Simulation summary

Compound & Symmetry & System & lab value & Theory & Remark & Result \\
\hline
tetragonal BaNa2GeO4 & I-42m & - & - & HSE & - & HSE06 lattice thermal conductivity in the a direction at 300 K from the phonon BTE 2.27 W/mK; lattice thermal conductivity κ_b at 300 K from HSE06 BTE calculations 2.27 W/mK; HSE06 lattice thermal conductivity κ_lat in the c direction at 300 K from the phonon Boltzmann equation 1.58 W/mK; Λ_50 at 300 K (phonon BTE, HSE06) 5.3 nm; isotopically pure mean κ_L at 300 K (HSE06, BTE) 2.04 W/mK; four-phonon scattering fraction for heat-carrying phonons at 300 K (BTE, HSE06) 15.9 % \\
tetragonal WTiO4 & I4_1/amd & - & - & r²SCAN+U & - & maximum on-site magnetic moment 1.07 Bohr magnetons; saturation magnetisation μ_0M_s 0.40 T; ferromagnetic stabilization energy relative to the lowest competing magnetic order 1 meV per magnetic atom \\
tetragonal ZnBeSi2As4 & I-4 & - & - & r²SCANh & - & magnetization M 0.00 μ_B/atom \\
LaPt2B & P6222 & (0001) surface & - & r²SCAN & - & electron work function 3.47 eV \\
TiV5C6 & C2/m & - & - & r²SCAN & - & volumetric mass density 5.71 g cm⁻³; E_hull (compound itself excluded from the hull) 60 meV atom⁻¹; crystal binding energy relative to isolated atoms 6.75 eV per atom; electronic density of states at the Fermi level N(E_F) 0.51 per eV per atom \\
orthorhombic AlCa3As3 & Pnma & - & - & r²SCAN & - & calculated E_g 1.08 eV \\
triclinic ZrGe4O10 & P-1 & - & - & TASK & - & calculated energy difference ΔE_g between the smallest direct and fundamental band gaps in TASK 0.00 eV \\
orthorhombic Cd2SiO4 & Pnma & - & - & r²SCAN & - & shear modulus 20 GPa; Young's modulus (Y) 54 GPa \\
rhombohedral Ga5Y9S21 & R3 & - & - & HSE & - & calculated E_g (with SOC) 2.59 eV; volumetric mass density 4.10 g cm⁻³; E_hull (compound itself excluded from the hull) 34 meV atom⁻¹ \\
Heusler InZrCu2 & - & - & - & r²SCAN, for the best-conducting or the mean polarisation & above a zero of ε1 at 1.04 eV that is too damped to count & lowest plasmon resonance energy (max-conductivity or avg. polarization) 13.82 eV \\
ScCrC2 & Pmmn & (111) surface & - & r²SCAN & - & electron work function 2.73 eV \\
B-Nb2O5 & C2/c & - & Nb2O5 (phase not stated): band gap = 3.4 eV (approximate) & r²SCANh & - & calculated E_g 3.92 eV \\